AgCuS6 in C2/m, sheet, 1 layer by HSE06+D3(BJ) -> N(E) within ~0.2 eV of E_F 0.281 states/eV per atom
La-Pt-Al compound La2PtAl3 in R-3m, rhombohedral by r²SCAN -> a 5.673 Å, c-axis lattice parameter 13.66 Å
CsLi2BaBr5 in P4/mmm, Se substituting for Br (6-fold site), 1 in 20 by PBEsol -> ΔE_sub 3.00 eV
AsBeHSr in P3m1, trigonal by SevenNet-0 (machine-learned potential) -> stiffness matrix element C44 30.99 GPa, Voigt-Reuss-Hill Poisson ratio ν_VRH 0.301, polycrystalline P-wave velocity 4.999 km s⁻¹, transverse elastic wave velocity in the polycrystal 2.666 km s⁻¹, Debye temperature Θ_D from the average sound velocity 347.0 K